Calculations on H2O adsorbed on a full inhibitor layer of butyl(dimethylamino)dimethylsilane (bound by SiMe2(nBu)(NMe2) → SiC8H20N* + ½ H2; 1.3 per nm²) on bare Cu(111) (1.48 nm² cell) with r2SCAN+rVV10 (remark: this method missed its lab check on layers' densities and losses) yield an adsorption energy for molecular (undissociated) adsorption, negative if favourable of -0.44 eV.
With rev-vdW-DF2//r2SCAN+rVV10, we obtain for the reaction [C4H7O2]* + Hf(NMe2)4 → NMe2* + [C4H7O2]Hf(NMe2)3* (Hf(NMe2)4 = tetrakis(dimethylamido)hafnium) at a full inhibitor layer of butanoic acid (bound by nPrCOOH + OH* → C4H7O2* + H2O; 5.0 per nm²) on amorphous HfO2 with 6.7 OH/nm² (1.19 nm² cell) (remark: not checked against measurements; from a constrained structure, not a true saddle; one patch of a glass that a learned potential made) an E_TS relative to the separated reactants of 2.85 eV and an E_TS − E_IS, with the adsorbed state as initial state (IS) of 3.48 eV.
With transition-state theory on optB88-vdW//r2SCAN+rVV10, we obtain for the reaction Mo(cht)(CO)3 → Mo(cht)(CO)2* + CO* (Mo(cht)(CO)3 = tricarbonyl(cycloheptatriene)molybdenum) at a full inhibitor layer of 3-hexyne (bound by hexyne → C6H9* + ½ H2; 3.4 per nm²), less one molecule per cell, on W (110), bare (1.48 nm² cell, gas at 10 Pa) (remark: not checked against measurements; a spectator ligand has slipped on or left its metal; from a constrained structure, not a true saddle; the rate leaves out the wait in a deeper state, so may be far too fast; the top may be a constrained point on the way into the layer; with estimated vibrations) a base-10 logarithm of the per-site net rate in s⁻¹ at 150 °C, assuming no competing reactions of 0.8, a base-10 logarithm of the per-site net rate in s⁻¹ at 250 °C, assuming no competing reactions of -0.2 and a base-10 logarithm of the per-site net rate in s⁻¹ at 350 °C, assuming no competing reactions of -0.8.
Calculations on the reaction O-[C6H15Si]* + HfCl4 → O-HfCl3* + [C6H15Si]Cl at a full inhibitor layer of (tert-butyl)(dimethylamino)dimethylsilane (bound by SiMe2(tBu)(NMe2) + H* → SiC6H15* + C2H7N; 2.1 per nm²), less one molecule per cell, on amorphous SiO2 with 4.1 OH/nm² (1.45 nm² cell, gas at 10 Pa) with transition-state theory on ωB97M-V//r2SCAN+rVV10 (remark: not checked against measurements; one patch of a glass that a learned potential made; the slab has a lower form; with estimated vibrations) yield a base-10 logarithm of the per-site net rate in s⁻¹ at 150 °C, assuming no competing reactions of -13.8, a base-10 logarithm of the per-site net rate in s⁻¹ at 250 °C, assuming no competing reactions of -10.0 and a base-10 logarithm of the per-site net rate in s⁻¹ at 350 °C, assuming no competing reactions of -8.6.
Calculations on the reaction Ru(tmm)(CO)3 → C7H5O3Ru* + H* (by C-H scission, on the surface's metal atoms; Ru(tmm)(CO)3 = tricarbonyl(trimethylenemethane)ruthenium) at a full inhibitor layer of (dimethylamino)trimethylsilane (bound by SiMe3(NMe2) → SiC3H9* + C2H6N*; 1.1 per nm²) on (0001)-oriented Ru with a (2×2) superstructure of hcp-bound O (one O per four surface Ru atoms) (1.76 nm² cell) with r2SCAN+rVV10 (remark: the inhibitors move aside, over an unknown barrier) yield a reacting C···H separation at the transition state of 1.66 Å, a reacting H···Ru separation at the transition state of 1.64 Å and a reacting C···Ru separation at the transition state of 2.21 Å.
With transition-state theory on rev-vdW-DF2//r2SCAN+rVV10, we obtain for bis(ethylcyclopentadienyl)ruthenium adsorbed on a full inhibitor layer of pyridine (bound by pyridine → C5H4N* + H*; 2.0 per nm²) on amorphous MoO3 with 4.1 OH/nm² (model of the native oxide on Mo) (1.46 nm² cell, gas at 10 Pa) (remark: not checked against measurements; a structure isn't fully relaxed; one patch of a glass that a learned potential made; with estimated vibrations) a lg θ_eq for molecular adsorption at 250 °C, with no reactions considered of -5.9.
With r2SCAN+rVV10, we obtain for the reaction Mo(PhEt)* + H2 → MoH(PhEt·H)* on AlN(0001), with NH2 on three in four of the top Al atoms and NH3 on the rest, carrying the product of Mo(PhEt)2 → Mo(PhEt)* + PhEt (1.00 nm² cell) (remark: its electronic state is in doubt; the path runs on past a lower product; the polar slab has an unscreened field; the precursor's own reaction is doubtful; the reference surface relaxed to a lower form) a final-state (FS) bond length of the new H–C bond of 1.29 Å and a final-state (FS) bond length of the new Mo–H bond of 1.75 Å.
Calculations on the reaction Ru(chd)(CO)2* + H2 → RuH(CO)2(chd·H)* on hydroxylated monoclinic ZrO2(-111), with 4.5 bridging OH per nm², carrying the product of Ru(chd)(CO)3 → Ru(chd)(CO)2* + CO (1.33 nm² cell, gas at 10 Pa) with transition-state theory on ωB97M-V//r2SCAN+rVV10 (remark: not checked against measurements; other bonds change too; the adsorbed and transition states count from slightly different forms of the surface; the path runs on past a lower product; the product can fall back, so it assumes a further step that takes 1 s; the reference surface relaxed to a lower form; the saddle may be that of another motion; with estimated vibrations) yield a base-10 logarithm of the per-site net rate in s⁻¹ at 150 °C, assuming no competing reactions of -16.1, a base-10 logarithm of the per-site net rate in s⁻¹ at 250 °C, assuming no competing reactions of -14.9, a base-10 logarithm of the per-site net rate in s⁻¹ at 350 °C, assuming no competing reactions of -14.1 and a base-10 logarithm of the per-site net rate in s⁻¹ at 450 °C, assuming no competing reactions of -13.5.